Simulation summary

HSE03 run on CoWMo6 (C2/m) (remark: not the ground state) finished: net magnetic moment = 0.28 μB per atom
AM05 run on Fe2Pd4CuPt (Cmmm), under 16 GPa finished: net magnetic moment = 0.94 μB per atom
PBEsol run on Mn2Fe4Al3In3 (I4/mmm) (remark: doubtful: two programs disagree under PBEsol) finished: net magnetic moment = 0.98 μB per atom
HSE06 run on Mo2O2IBr3 (P1) (remark: doubtful) finished: net magnetic moment = 0.35 μB per atom
PBEsol+SOC run on HfFeIrZn (F-43m), keeping the TiFeIrZn lattice finished: net magnetic moment = 0.17 μB per atom
PBEsol run on NiRu (P4/mmm), keeping the NiPt lattice finished: net magnetic moment = 0.00 μB per atom
HSE06 run on gadolinium vanadate (GdVO4) (P4/nbm), uniaxial [110] strain of -1% finished: net magnetic moment = 1.17 μB per atom
MS-B86bl run on CoFe2Cu2 (P2/m) finished: net magnetic moment = 1.46 μB per atom
HISS run on Fe2Pd2Al (R-3m) finished: net magnetic moment = 1.33 μB per atom
HSE06 run on Zr2TiAuN (P4/mmm), keeping the Zr2VAuN lattice finished: net magnetic moment = 0.26 μB per atom
LDA run on VAu2 (I4/mmm) (remark: not the ground state) finished: net magnetic moment = 0.46 μB per atom
r²SCAN run on Fe7Mn (Im-3m) finished: net magnetic moment = 2.77 μB per atom